rev-vdW-DF2//r²SCAN+rVV10 run on acetylacetone (enol) adsorbed on amorphous SiO2 with 4.1 F per nm², 0.69 intact molecules per nm² (remark: not checked against measurements; one small patch, and a learned potential made the glass; the surface is metastable, as it has a lower form) finished: adsorption energy (negative if bound) = -0.68 eV